Calculated properties

Calculations on the (011) surface of triclinic Pd$_4$Te$_3$Cl$_4$ [P$\bar{1}$] with r2SCAN+rVV10 yield a semilocal EA of 5.30 eV and an ionisation energy I at the semilocal level of 6.03 eV.